Calculated properties

Experimentally, Gd2O3 (Ia-3) has a formation enthalpy of -1819.6 kJ/mol (298.15 K).
Q: What does r2SCAN give for hexagonal Gd2O3 (P-3m1)?
A: The energy of formation is -3.69 eV per atom.

Task: estimate the HSE06 result for monoclinic Cu2SiS3 (Cc).
Answer: energy of formation -0.58 eV per atom